Calculated properties

Task: estimate the PBE+D3 result for monoclinic CdBiO2Cl (P2_1/m) (uniaxial strain ∥ [001]: +0.5%).
Answer: mean electron mass 0.67 electron masses

Task: estimate the r²SCAN result for hexagonal GeSiO4 (P6_3) (P = 6 GPa).
Answer: mean electron mass 0.52 electron masses

Q: What does rev-vdW-DF2 give for tetragonal MgGeO2 (P4mm) (P = 3 GPa)?
A: The mean electron mass is 0.59 electron masses.

Task: estimate the PBE+U result for rhombohedral SrSc2TiO6 (R32).
Answer: mean electron mass 1.13 electron masses

Q: What does GGA-PBEsol give for ScAl3N4 (Cm) (on the lattice of GaAl3N4) (remark: doubtful)?
A: The mean electron mass is 1.10 electron masses.

Task: estimate the GGA-PBE result for MgZnAl4O8 (F-43m).
Answer: mean electron mass 0.36 electron masses

Q: What does GFN1-xTB (tight binding) give for monoclinic GeSi11 (Cm) (remark: doubtful)?
A: The mean electron mass is 0.33 electron masses.

Task: estimate the PBE+D3(BJ) result for tetragonal Ca2SrSnF8 (P4mm).
Answer: mean electron mass 1.30 electron masses

Q: What does LDA give for Sn7ZnO8 (Pmm2) (-1.5% biaxial strain in the (001) plane, other dimensions held)?
A: The mean electron mass is 0.39 electron masses.

Q: What does r²SCAN give for a nanosheet of InGaS2 (+2% in-plane biaxial strain)?
A: The mean electron mass is 0.22 electron masses.

Measurements on SiO2 (amorphous) find an electron mass of 0.5 m_e (film, tunnelling effective mass, thermally grown thin oxide, Fowler-Nordheim tunnelling).
Task: estimate the GGA-PBE result for monoclinic silica (SiO2) (Cc) (uniaxial strain ∥ [010]: +3%).
Answer: mean electron mass 0.56 electron masses

Q: What does GGA-PBE give for rhombohedral Al4AsSb3 (R3m) (+3% biaxial strain parallel to (0001), zero out-of-plane strain) (remark: doubtful: the gap is so narrow that the bands may be inverted)?
A: The mean electron mass is 0.06 electron masses.

Q: What does GGA-PBE give for BaSrZrTiO6 (Pmmm) (-0.8% uniaxial strain along [010])?
A: The mean electron mass is 0.62 electron masses.

Q: What does PBEsol+D3 give for trigonal GaAlN2 (P3m1) ([1-100] axis strained by +2%, remaining dimensions unchanged)?
A: The mean electron mass is 0.22 electron masses.

Task: estimate the GGA-PBEsol result for tetragonal Ga2Al2B3As7 (I-4m2).
Answer: mean electron mass 0.30 electron masses

Task: estimate the rSCAN result for a nanosheet of CrMoO6 (-0.5% in-plane biaxial strain).
Answer: mean electron mass 1.03 electron masses

Task: estimate the SCAN result for orthorhombic Pb3HfSn2O9 (Cmmm) (remark: doubtful).
Answer: mean electron mass 0.32 electron masses

Task: estimate the revPBE result for a nanosheet of WMoTe4 (+2% in-plane biaxial strain).
Answer: mean electron mass 0.38 electron masses

Q: What does mBJ give for rhombohedral Mg2TiSiO6 (R3) (+0.8% (10-10) biaxial strain) (remark: doubtful)?
A: The mean electron mass is 3.66 electron masses.

Task: estimate the GGA-PBE result for Ca4Se3Te (Cm).
Answer: mean electron mass 0.30 electron masses

Q: What does LAK give for rhombohedral SrGa2TiO6 (R32) (at the lattice parameters of SrAl2TiO6)?
A: The mean electron mass is 1.16 electron masses.

Task: estimate the rev-vdW-DF2 result for a nanosheet of Sn2SeTe (remark: doubtful).
Answer: mean electron mass 0.11 electron masses

Task: estimate the GGA-PBEsol result for tetragonal PZT 50/50 (Pb2ZrTiO6) (I4mm) (-2.4% biaxial strain parallel to (001), zero out-of-plane strain) (remark: doubtful).
Answer: mean electron mass 0.77 electron masses

Q: What does GGA-PBEsol give for orthorhombic HfSi2O6 (C222) (shear strain of +3.6% between the [100] and [001] directions)?
A: The mean electron mass is 0.57 electron masses.